formula & case & functional & remark & result \\
\hline
interstitial H near the SiO$_{2}$/GaN(1$\bar{1}$00) interface & 1.3 Å into GaN off interface 2, relaxed to 1 N bond(s) at charge +1 and to 3 Ga bond(s) at charge -1 & HISS & one site in one model; a metastable level in HSE06; the H stays a proton, with its electrons on the stack's own atoms; its depth differs with its charge; the same calculation in HSE06 missed its lab check & 0/-1 CTL relative to the GaN VBM 3.43 eV \\
interstitial H near the interface of Si3N4 on GaN(1-100) & 0.0 Å into the GaN from interface 2, bonded to 1 N at charge +1, bonded to 1 Si at charge -1 & HSE06 & one site in one model; one charge is only metastable; its depth differs with its charge; this method missed its lab check & +1/-1 CTL relative to the GaN VBM 3.48 eV; distance below the GaN CBM of the Fermi level at which charge states +1 and -1 have equal formation energy -0.27 eV; (+1/-1) charge transition level above the VBM of amorphous Si$_{3}$N$_{4}$ 2.46 eV; trap level (+1/-1) below E$_{C}$ of a-Si$_{3}$N$_{4}$ 1.99 eV \\
Ga vacancy near the GaN(0001)/HfO$_{2}$ interface & d = 3.5 Å from interface 1 into GaN, (0001) Ga-face of GaN abutting HfO$_{2}$, NN: 4 N & r²SCAN & one site in one model; the defect moves or rebonds away from this site; includes a wider rearrangement of the stack; the same calculation in HSE06 missed its lab check & +3/+2 CTL relative to the GaN VBM 0.75 eV; +2/-2 CTL relative to the GaN VBM 1.03 eV \\
complex of one nitrogen vacancy and 2 hydrogen atoms near the interface of Al$_{2}$O$_{3}$ on GaN(0001) & distance from interface 2 0.9 Å, within GaN, (000$\bar{1}$) N-face in contact with Al$_{2}$O$_{3}$ & HISS & one site in one model; the passivant doesn't stay bonded at the defect; includes a wider rearrangement of the stack; the defect moves or rebonds away from this site; an unsure charge correction; the same calculation in HSE06 missed its lab check & +5/+3 CTL relative to the GaN VBM 1.09 eV \\
interfacial N-vacancy–F complex in the coherently strained Al$_{0.25}$Ga$_{0.75}$N/GaN(0001) heterostructure & 1.6 Å into the Al0.25Ga0.75N from interface 2, the N face, (000-1), of GaN against Al0.25Ga0.75N & TASK & one site in one model; the same calculation in HSE06 missed its lab check & +2/0 CTL relative to the GaN VBM 2.32 eV \\